Computed values

orthorhombic Ba2SiO4 [Pnma] by r²SCAN → density 5.44 g cm⁻³, decomposition energy (negative if stable) -76 meV atom⁻¹, cohesive energy 6.12 eV atom⁻¹; vs experiment: density 5.48 g/cm³ (Eu2+-activated phosphor)
Y$_{24}$La$_7$BaO$_{48}$ [P$\bar{1}$] by HSE → density 5.29 g cm⁻³, decomposition energy (negative if stable) 53 meV atom⁻¹
Cu5Si2S7 [Cc] by r²SCAN → density 4.07 g cm⁻³, decomposition energy (negative if stable) 8 meV atom⁻¹, cohesive energy 4.08 eV atom⁻¹, density of states at the Fermi energy 0.53 per eV per atom; vs experiment: Cu5Si2S7 (monoclinic): density 4.1 g/cm³
ZrCu$_2$Se$_3$ [C2/m] by r²SCAN → density 5.93 g cm⁻³, decomposition energy (negative if stable) -20 meV atom⁻¹, cohesive energy 4.40 eV atom⁻¹
SbAsSe3 [Pnma] by r²SCAN → density 5.36 g cm⁻³, decomposition energy (negative if stable) 23 meV atom⁻¹, cohesive energy 2.79 eV atom⁻¹
PtSi3P2 [P1] by r2SCAN+rVV10 → density 5.54 g cm⁻³, decomposition energy (negative if stable) -59 meV atom⁻¹, cohesive energy 5.07 eV atom⁻¹
Sc$_4$As$_3$ [I$\bar{4}$3d] by r²SCAN → density 4.91 g cm⁻³, decomposition energy (negative if stable) 46 meV atom⁻¹, cohesive energy 4.89 eV atom⁻¹, density of states at the Fermi energy 0.64 per eV per atom
CaNi4C [P6/mmm] by r²SCAN → density 6.61 g cm⁻³, decomposition energy (negative if stable) 20 meV atom⁻¹, cohesive energy 4.83 eV atom⁻¹, density of states at the Fermi energy 0.60 per eV per atom
RuNiS$_4$ [P2$_1$/c] by r²SCAN → density 5.26 g cm⁻³, decomposition energy (negative if stable) 14 meV atom⁻¹, cohesive energy 4.33 eV atom⁻¹
Cu$_2$RbSb$_2$ [I4/mmm] by r2SCAN+rVV10 → density 6.41 g cm⁻³, decomposition energy (negative if stable) 77 meV atom⁻¹, cohesive energy 3.10 eV atom⁻¹, density of states at the Fermi energy 0.30 per eV per atom
Pt$_5$ScSi [P4/mmm] by r²SCAN → density 15.89 g cm⁻³, decomposition energy (negative if stable) -26 meV atom⁻¹, cohesive energy 6.32 eV atom⁻¹, density of states at the Fermi energy 0.31 per eV per atom
Lu$_3$Sb$_5$O$_{12}$ [I$\bar{4}$3m] by r²SCAN → density 7.25 g cm⁻³, decomposition energy (negative if stable) -39 meV atom⁻¹, cohesive energy 5.37 eV atom⁻¹
Sn$_{23}$IrRh$_{36}$ [R3] by GGA-PBEsol → density 10.49 g cm⁻³, decomposition energy (negative if stable) 150 meV atom⁻¹, density of states at the Fermi energy 0.51 per eV per atom
ThNCl [P4/nmm] by r2SCAN+rVV10 → density 8.10 g cm⁻³, decomposition energy (negative if stable) -327 meV atom⁻¹, cohesive energy 6.67 eV atom⁻¹
AlScB$_4$ [P6/mmm] by r2SCAN+rVV10 → density 3.49 g cm⁻³, decomposition energy (negative if stable) 54 meV atom⁻¹, cohesive energy 6.02 eV atom⁻¹, density of states at the Fermi energy 0.18 per eV per atom
TiZr$_7$Pb$_8$O$_{24}$ [Pm$\bar{3}$m] by r2SCANh → density 8.08 g cm⁻³, decomposition energy (negative if stable) 97 meV atom⁻¹